DFT results

At the RPBE//r2SCAN+rVV10 level, the reaction AlI* + F* + HI(g) → AlI2* + HF(g) at a top Al atom (originally bonded to 6 F) on (01-12) surface of α-AlF3 at its hexacoordinate site (1.92 nm² surface cell) (remark: not checked against measurements; a state may be metastable) shows a reaction energy of ligand uptake of 1.47 eV.